First-principles data

r2SCAN gives rhenium replacing aluminum in YAG (yttrium aluminium garnet) (at the 16a Wyckoff position with 6 O nearest neighbours, average distance 1.92 Å) (remark: the spin is unsure) a number of unpaired electrons (q = -2) of 0.0, a local magnetic moment on the Re atom in charge state +3, within its PAW sphere of 0.81 Bohr magnetons, a local magnetic moment on the Re atom in charge state +2, within its PAW sphere of 1.64 Bohr magnetons, a local magnetic moment on the Re atom in charge state +1, within its PAW sphere of 2.51 Bohr magnetons, a local magnetic moment on the Re atom in charge state 0, within its PAW sphere of 1.72 Bohr magnetons and a local magnetic moment on the Re atom in charge state -1, within its PAW sphere of 0.96 Bohr magnetons.

HSE06 on r²SCAN geometries predicts that an In atom (bonded to 4 O and 1 H; to 5 O without the defect; 2.20 Å from the defect) at an O vacancy holding one H (charge -1; as H on metal; the missing O was bonded to 3 In and 1 Ga; nearest metals Ga at 2.0 Å, In at 2.3 Å, In at 2.3 Å, In at 2.4 Å and Ga at 2.8 Å) in amorphous phase of In-Ga-Zn-O with 2:3:1 cation stoichiometry (remark: such values missed their lab check, which had only other elements; a learned potential made the glass; it may ionize in a larger cell; metals trap two of the electrons, and in HSE06 such forms are almost never as stable as charge +1; includes a lasting rearrangement of the glass) has a ¹¹⁵In quadrupole coupling C_Q (eQV_zz/h) of -97 MHz.